Computed values

crystal & space group & system & theory & result \\
\hline
(110) In surface & I4/mmm & 12.2 Å slab & DFT (PBE) & average nearest-neighbour interatomic distance 3.350 angstrom; slab thickness d between the centres of the outermost atoms 9.695 angstrom \\
(001) rutile VO$_2$ surface & - & 4.3 Å slab & DFT (PBE) & average nearest-neighbour interatomic distance 1.811 angstrom; slab thickness d between the centres of the outermost atoms 2.757 angstrom; smallest interatomic separation 1.799 angstrom \\
TiO2(B) & C2/m & (100) surface, 11.8 Å film & DFT (PBE) & average nearest-neighbour interatomic distance 1.848 angstrom; slab thickness d between the centres of the outermost atoms 10.15 angstrom; smallest interatomic separation 1.729 angstrom \\
(110) fcc Ca surface & Fm$\bar{3}$m & 7.8 Å slab & DFT (PBE) & average nearest-neighbour interatomic distance 3.789 angstrom; slab thickness d between the centres of the outermost atoms 5.705 angstrom; smallest interatomic separation 3.789 angstrom \\
Pd & - & slab cut parallel to the (10$\bar{1}$0) plane, around 9 angstroms thick, outermost palladium swapped out for nickel & DFT (PBEsol) & average nearest-neighbour interatomic distance 2.493 angstrom; thickness between the outermost atoms 6.533 angstrom; shortest interatomic distance between a substituted site and the remainder of the film 2.493 angstrom \\
rubidium lithium fluoride RbLiF$_2$ & C2/c & (001) slab, 7.7 Å slab & DFT (PBEsol) & average nearest-neighbour interatomic distance 2.030 angstrom; slab thickness d between the centres of the outermost atoms 6.628 angstrom; smallest interatomic separation 1.747 angstrom \\
ScAl3N4 & Cm & (010) surface, 6.4 Å film & DFT (PBEsol) & average nearest-neighbour interatomic distance 1.854 angstrom; slab thickness d between the centres of the outermost atoms 5.202 angstrom; smallest interatomic separation 1.799 angstrom \\
magnesium cadmium selenide MgCdSe$_2$ & R3m & (11$\bar{2}$0) slab, 4.3 Å slab & DFT (r2SCAN) & average nearest-neighbour interatomic distance 2.519 angstrom; slab thickness d between the centres of the outermost atoms 2.613 angstrom; smallest interatomic separation 2.493 angstrom \\
hafnium nickel arsenide HfNi$_4$As$_2$ & P4$_2$/mnm & (001) slab, 3.8 Å slab & DFT (PBE) & average nearest-neighbour interatomic distance 2.397 angstrom; slab thickness d between the centres of the outermost atoms 2.607 angstrom; smallest interatomic separation 2.361 angstrom \\
Co & - & (111) film, about 10 Å thick, with Ru for the outermost Co & DFT (PBE) & average nearest-neighbour interatomic distance 2.443 angstrom; thickness between the outermost atoms 8.365 angstrom; shortest interatomic distance between a substituted site and the remainder of the film 2.568 angstrom \\
tungsten molybdenum nitride W$_2$MoN$_3$ & P$\bar{6}$m2 & (11$\bar{2}$0) slab, 8.5 Å slab & DFT (PBEsol) & average nearest-neighbour interatomic distance 2.104 angstrom; slab thickness d between the centres of the outermost atoms 7.009 angstrom; smallest interatomic separation 2.044 angstrom \\
(110) GeCo surface & Pm$\bar{3}$m & 8.3 Å slab & DFT (PBE) & average nearest-neighbour interatomic distance 2.450 angstrom; slab thickness d between the centres of the outermost atoms 6.482 angstrom; smallest interatomic separation 2.378 angstrom \\
Sb$_4$S$_5$Se & Cm & two-dimensional (2D) nanosheet, 2L & PBE+D3(BJ) & average nearest-neighbour interatomic distance 2.699 angstrom; thickness between the outermost atoms 15.81 angstrom; average interlayer spacing 9.166 angstrom \\
hafnium titanium nitride HfTiN & Cmmm & (010) slab, 11.2 Å slab & DFT (PBEsol) & average nearest-neighbour interatomic distance 2.114 angstrom; slab thickness d between the centres of the outermost atoms 10.33 angstrom; smallest interatomic separation 2.068 angstrom \\
Sc-Al compound Sc$_3$Al & - & slab cut parallel to the (111) plane, around 10 angstroms thick, outermost scandium swapped out for nickel & DFT (PBEsol) & average nearest-neighbour interatomic distance 2.511 angstrom; thickness between the outermost atoms 7.125 angstrom; shortest interatomic distance between a substituted site and the remainder of the film 2.421 angstrom \\
(010) orthorhombic KCNS surface & - & 9.9 Å slab & DFT (r2SCAN) & average nearest-neighbour interatomic distance 1.706 angstrom; slab thickness d between the centres of the outermost atoms 8.788 angstrom; smallest interatomic separation 1.175 angstrom \\
(100) SnPb$_2$CGe$_2$ surface & I$\bar{4}$m2 & 8.3 Å slab & DFT (PBEsol) & average nearest-neighbour interatomic distance 2.481 angstrom; slab thickness d between the centres of the outermost atoms 7.216 angstrom; smallest interatomic separation 2.232 angstrom \\
Ni-Cu-Al compound NiCuAl$_2$ & P4/mmm & (110) slab, 4.1 Å slab & DFT (PBEsol) & average nearest-neighbour interatomic distance 2.464 angstrom; slab thickness d between the centres of the outermost atoms 2.148 angstrom; smallest interatomic separation 2.435 angstrom \\
Ru-Rh-Co-Al compound RuRhCoAl$_3$ & Amm2 & (010) slab, 4.1 Å slab & DFT (PBEsol) & average nearest-neighbour interatomic distance 2.499 angstrom; slab thickness d between the centres of the outermost atoms 2.360 angstrom; smallest interatomic separation 2.466 angstrom \\
Ge$_2$AsP & Cm & two-dimensional (2D) nanosheet, 1L & PBE+D3(BJ) & average nearest-neighbour interatomic distance 2.387 angstrom; thickness between the outermost atoms 5.042 angstrom; a 3.701 angstrom; b-axis lattice constant 21.54 angstrom \\
aluminum sulfide Al$_2$S$_3$ & R$\bar{3}$c & (0001) slab, 10.9 Å slab & DFT (PBEsol) & average nearest-neighbour interatomic distance 2.348 angstrom; slab thickness d between the centres of the outermost atoms 8.320 angstrom; smallest interatomic separation 2.293 angstrom \\
nickel arsenide NiAs & - & slab cut parallel to the (11$\bar{2}$0) plane, around 7 angstroms thick, outermost nickel swapped out for manganese & DFT (PBEsol) & average nearest-neighbour interatomic distance 2.385 angstrom; thickness between the outermost atoms 5.587 angstrom; shortest interatomic distance between a substituted site and the remainder of the film 2.370 angstrom \\
hexagonal WSi2 & P6422 & (0001) surface, 8.9 Å film & DFT (PBE) & average nearest-neighbour interatomic distance 2.497 angstrom; slab thickness d between the centres of the outermost atoms 6.779 angstrom; smallest interatomic separation 2.437 angstrom \\
InGaSSe & R3m & two-dimensional (2D) nanosheet, 3L & PBE+D3(BJ) & average nearest-neighbour interatomic distance 2.513 angstrom; thickness between the outermost atoms 21.05 angstrom; average interlayer spacing 8.006 angstrom \\
lithium niobium oxide LiNbO$_3$ & C2/c & (001) slab, 14.7 Å slab & DFT (PBEsol) & average nearest-neighbour interatomic distance 1.887 angstrom; slab thickness d between the centres of the outermost atoms 16.08 angstrom; smallest interatomic separation 1.747 angstrom \\
(100) K$_4$OI$_2$ surface & I4/mmm & 13.4 Å slab & DFT (PBE) & average nearest-neighbour interatomic distance 2.901 angstrom; slab thickness d between the centres of the outermost atoms 10.99 angstrom; smallest interatomic separation 2.570 angstrom \\
nickel cobalt silicide NiCo$_2$Si$_6$ & P$\bar{3}$m1 & (11$\bar{2}$0) slab, 5.6 Å slab & DFT (r2SCAN) & average nearest-neighbour interatomic distance 2.279 angstrom; slab thickness d between the centres of the outermost atoms 3.818 angstrom; smallest interatomic separation 2.260 angstrom \\
(10$\bar{1}$0) wurtzite AlAs surface & P6$_3$mc & 6.9 Å slab & DFT (LDA) & average nearest-neighbour interatomic distance 2.389 angstrom; slab thickness d between the centres of the outermost atoms 5.088 angstrom; smallest interatomic separation 2.351 angstrom \\
(110) CsCl-type RhIn surface & Pm$\bar{3}$m & 13.5 Å slab & DFT (PBEsol) & average nearest-neighbour interatomic distance 2.716 angstrom; slab thickness d between the centres of the outermost atoms 11.62 angstrom; smallest interatomic separation 2.651 angstrom \\
BaCa & Pm-3m & (110) surface, 9.8 Å film & DFT (PBEsol) & average nearest-neighbour interatomic distance 3.918 angstrom; slab thickness d between the centres of the outermost atoms 6.482 angstrom; smallest interatomic separation 3.854 angstrom \\
hafnium germanide Hf$_2$Ge & I4/mcm & (101) slab, 6.2 Å slab & DFT (PBEsol) & average nearest-neighbour interatomic distance 2.731 angstrom; slab thickness d between the centres of the outermost atoms 4.524 angstrom; smallest interatomic separation 2.687 angstrom \\
rock-salt ZnO & Fm-3m & (110) surface, 10.7 Å film & DFT (PBE) & average nearest-neighbour interatomic distance 2.097 angstrom; slab thickness d between the centres of the outermost atoms 9.073 angstrom; smallest interatomic separation 2.051 angstrom \\